First-principles data

We ran HSE on a technetium substitutional on zirconium (Tc_Zr) in monoclinic ZrO2 (P21/c, no. 14) (charge 0, spin 3/2, about C1 symmetry, nucleus: O with 3 Zr at 2.08 to 2.16 Å, 2.77 Å from the atom with the most spin) and found that its ¹⁷O HFC principal value A_ii (lowest in magnitude) is -4.20 MHz, its ¹⁷O principal hyperfine coupling constant (middle by magnitude) is -4.35 MHz, its ¹⁷O HFC principal value A_ii (greatest in magnitude) is -9.44 MHz and its core-polarization contribution to the ¹⁷O isotropic hyperfine coupling constant is 1.10 MHz.
When a niobium substitutional on hafnium neighboring a silicon substitutional on hafnium (Nb_Hf–Si_Hf) in monoclinic HfO2 (charge -2, spin 1/2, about C1 symmetry, nucleus: O with 3 Hf at 2.07 to 2.15 Å, 6.22 Å from the atom with the most spin) is calculated with HSE (remark: may be spin-contaminated), the ¹⁷O HFC principal value A_ii (lowest in magnitude) is 23.5 MHz, the ¹⁷O principal hyperfine coupling constant (middle by magnitude) is 23.6 MHz, the ¹⁷O HFC principal value A_ii (greatest in magnitude) is 35.3 MHz and the core-polarization contribution to the ¹⁷O isotropic hyperfine coupling constant is -2.59 MHz.